First-principles data

* Ru(10-10) slab with a single Nb-for-Ru substitution at 0.7 Å depth: rev-vdW-DF2 perpendicular height of niobium measured from the outermost atoms of the clean surface -0.62 Å, Nb off-centering distance 0.06 Å, Nb–Ru nearest-neighbour distance 2.67 Å, Nb Bader charge 1.11 e, maximum host-atom displacement 0.09 Å